First-principles data

hydroxylated monoclinic HfO2(-111), with 2.3 terminal OH, 2.3 bridging OH and 2.3 H2O per nm², Hf atom (bonded to 4 Cl, and to 2 O of the surface) of intact adsorbed HfCl4, coverage 0.76 per nm² by r²SCAN ΔSCF on r²SCAN+rVV10 geometries (remark: not checked against measurements; a bond of the surface opens; less sure for a transition metal in a compound) → shift in Hf 4f7/2 core ionisation energy relative to hafnium attached to 4 Cl in HfCl4 gas -2.31 eV, initial-state contribution to the Hf 4f7/2 core-level shift relative to Hf bonded to 4 Cl in gas-phase HfCl4 -1.12 eV, final-state relaxation contribution to the Hf 4f7/2 chemical shift from hafnium bonded to 4 chlorine atoms in the free HfCl4 molecule -1.19 eV